r²SCAN with HSE06 band edges gives a Co interstitial (Co$_{\mathrm{i}}$) in zinc blende aluminum arsenide (μ$_i$ = μ$_i$(pure element) for every species) (remark: a lower state may be missing; not checked against measurements) an E$_{form}$ (E$_F$ at midgap) of 1.52 eV and an energetically most favorable charge state, Fermi level halfway between VBM and CBM of 1 e.